Calculated properties

Formula, Method, Remark, Result
Σ7 (21-30) twin boundary in WC-type MoP, RPBE, not checked against measurements, grain boundary energy 1.028 J/m²
Σ9(221)[11̄0] symmetric tilt GB in fcc Au, r²SCAN, this method missed its lab check, grain boundary energy 0.301 J/m²; excess volume per area 0.35 Å
the (10-11) twin boundary in WC-type WC, RPBE, not checked against measurements, grain boundary energy 1.932 J/m²
[11̄0]-tilt symmetric (338) grain boundary in WSi₂ (C11b structure), r²SCAN, not checked against measurements; a lower structure may exist, grain boundary energy 2.342 J/m²; excess volume per area 0.40 Å
the Σ51 (117)[1-10] symmetric tilt grain boundary in CsCl-type NiAl, GGA-PBEsol, not checked against measurements, grain boundary energy 1.072 J/m²
asymmetric 52.2° grain boundary (3 -4 0)/(2 -11 10) (Σ75) in fcc Ir, GGA-PBEsol, not checked against measurements, grain boundary energy 1.99 J/m²
Σ29 (423)[11-2] symmetric tilt grain boundary in diamond-cubic Si, HSE, not checked against measurements, grain boundary energy 0.775 J/m²
(213̄3) twin boundary in A3 Hf, RPBE, the same calculation in r2SCAN missed its lab check; may depend on the cell's size, grain boundary energy 0.814 J/m²
Σ41 (443)[1-10] symmetric tilt grain boundary in fcc Al, GGA-PBEsol, the same calculation in r2SCAN missed its lab check, grain boundary energy 0.422 J/m²
the asymmetric 103° grain boundary (2 -1 2)/(1 3 -4) in MnP-type RhSi, r²SCAN, not checked against measurements, grain boundary energy 1.18 J/m²
the Σ37 (750)[001] symmetric tilt grain boundary in bcc Ta, RPBE, the same calculation in r2SCAN missed its lab check, grain boundary energy 1.053 J/m²
Σ19 (532)[1̄11] symmetric tilt grain boundary in fcc Ag, RPBE, the same calculation in r2SCAN missed its lab check, grain boundary energy 0.435 J/m²